According to HSE06 hybrid DFT, ZnBeTe2 (I-42d) has a calculated direct band gap of 2.83 eV.